## GaAl3P4 (P-43m), B on Al's site, an ordered alloy, with the pure elements as reservoirs
rev-vdW-DF2 with HSE06 band edges results
remark: not checked against measurements
formation energy (E_F = E_g/2): 1.61 eV
q minimizing the formation energy E_f(q) at E_F = E_g/2 above the VBM: 0.00 e

## Ga3AlP4 (P-43m), interstitial Ar, an ordered alloy, with the pure elements as reservoirs
r²SCAN with HSE06 band edges results
remark: a lower state may be missing; not checked against measurements
formation energy (E_F = E_g/2): 5.78 eV
q minimizing the formation energy E_f(q) at E_F = E_g/2 above the VBM: 0.00 e

## monoclinic ordered Sc0.125Al0.875N (No. 8), vanadium substituting for scandium, an ordered alloy, with the pure elements as reservoirs
rev-vdW-DF2 with HSE06 band edges results
remark: not checked against measurements
formation energy (E_F = E_g/2): 1.87 eV
q minimizing the formation energy E_f(q) at E_F = E_g/2 above the VBM: 1 e

## tetragonal ordered Mg0.5Zn0.5Se (No. 115), iridium substituting for zinc, an ordered alloy, with the pure elements as reservoirs
rev-vdW-DF2 with HSE06 band edges results
remark: not checked against measurements
formation energy (E_F = E_g/2): 4.00 eV
q minimizing the formation energy E_f(q) at E_F = E_g/2 above the VBM: 0.00 e

## zircon-type O4SiZr, titanium substituting for silicon, with the pure elements as reservoirs
r²SCAN with HSE06 band edges results
remark: not checked against measurements
formation energy (E_F = E_g/2): 0.14 eV
q minimizing the formation energy E_f(q) at E_F = E_g/2 above the VBM: 0.00 e

## 3R-MoS2, bromine substituting for sulfur, on the 3a site with 3 Mo neighbours at a mean 2.40 Å, with the pure elements as reservoirs
rev-vdW-DF2 with HSE06 band edges results
remark: not checked against measurements
formation energy (E_F = E_g/2): 1.58 eV
q minimizing the formation energy E_f(q) at E_F = E_g/2 above the VBM: 1 e

## ceria (CeO2) (No. 225), silver interstitial, with the pure elements as reservoirs
r²SCAN with HSE06 band edges results
remark: a lower state may be missing; not checked against measurements
formation energy (E_F = E_g/2): 2.83 eV
q minimizing the formation energy E_f(q) at E_F = E_g/2 above the VBM: 1 e

## rhombohedral Bi3SbTe6 (No. 166), arsenic substituting for tellurium, an ordered alloy, on the 6c site with 3 Bi neighbours at a mean 3.07 Å, with the pure elements as reservoirs
HSE06 hybrid DFT results
remark: not checked against measurements
formation energy (E_F = E_g/2): 0.71 eV
q minimizing the formation energy E_f(q) at E_F = E_g/2 above the VBM: -1 e
E_form at the VBM (q = -1): 1.07 eV

## InAl3P4 (P-43m), B on P's site, an ordered alloy, with the pure elements as reservoirs
r²SCAN with HSE06 band edges results
remark: not checked against measurements
formation energy (E_F = E_g/2): 3.71 eV
q minimizing the formation energy E_f(q) at E_F = E_g/2 above the VBM: -1 e

## stibnite S3Sb2, niobium substituting for antimony, on the 4c site with 5 S neighbours at a mean 2.70 Å, with the pure elements as reservoirs
rev-vdW-DF2 with HSE06 band edges results
remark: not checked against measurements
formation energy (E_F = E_g/2): -1.21 eV
q minimizing the formation energy E_f(q) at E_F = E_g/2 above the VBM: 2 e

## cubic ordered Mg0.125Zn0.875Se (No. 216), carbon substituting for magnesium, an ordered alloy, with the pure elements as reservoirs
HSE06 hybrid DFT results
remark: not checked against measurements
formation energy (E_F = E_g/2): 7.57 eV
q minimizing the formation energy E_f(q) at E_F = E_g/2 above the VBM: 1 e
E_form at the VBM (q = +2): 5.34 eV
E_form at the VBM (q = +1): 6.32 eV
E_form at the VBM (q = 0): 7.99 eV

## cubic ordered Mg0.25Zn0.75Se (No. 215), tin substituting for zinc, an ordered alloy, with the pure elements as reservoirs
r²SCAN with HSE06 band edges results
remark: not checked against measurements
formation energy (E_F = E_g/2): 1.93 eV
q minimizing the formation energy E_f(q) at E_F = E_g/2 above the VBM: 1 e

## luzonite Ga3AlAs4 (P-43m), interstitial Mn, an ordered alloy, with the pure elements as reservoirs
HSE06 hybrid DFT results
remark: a lower state may be missing; a hybrid suits this metal reservoir poorly; not checked against measurements
formation energy (E_F = E_g/2): 1.10 eV
q minimizing the formation energy E_f(q) at E_F = E_g/2 above the VBM: 2 e
E_form at the VBM (q = +2): -0.57 eV
E_form at the VBM (q = +1): 0.68 eV

## tetragonal ordered Ga0.5Al0.5Sb (No. 115), bismuth substituting for aluminum, an ordered alloy, with the pure elements as reservoirs
HSE06 hybrid DFT results
remark: not checked against measurements
formation energy (E_F = E_g/2): 2.02 eV
q minimizing the formation energy E_f(q) at E_F = E_g/2 above the VBM: 1 e
E_form at the VBM (q = +2): 1.30 eV
E_form at the VBM (q = +1): 1.48 eV
E_form at the VBM (q = 0): 2.06 eV